Calculated properties

## W3MoSe8 [Imm2], +1% biaxial strain in the (001) plane, other dimensions held
PBE+D3(BJ) results
mean distance to the nearest neighbour: 2.534 Å
shortest distance from W to its first shell of neighbours: 2.530 Å
longest distance from W to its first shell of neighbours: 2.542 Å

## RuCo$_3$Si$_4$ [R3], [0001]–[1$\bar{1}$00] shear strain: +4.5%
PBEsol results
mean distance to the nearest neighbour: 2.299 Å
shortest distance from Si to its first shell of neighbours: 2.268 Å
longest distance from Si to its first shell of neighbours: 2.936 Å

## VZrPTe2, sheet
PBEsol results
mean distance to the nearest neighbour: 2.581 Å
height between the outermost atoms: 6.362 Å
lattice constant a: 3.612 Å
mean distance from the V site to its 6 nearest neighbours: 2.548 Å

## SnS$_2$ [Fd$\bar{3}$m], +1.6% [111] uniaxial strain, lateral dimensions fixed
PBEsol results
mean distance to the nearest neighbour: 2.576 Å
shortest distance from Sn to its first shell of neighbours: 2.572 Å
longest distance from Sn to its first shell of neighbours: 2.585 Å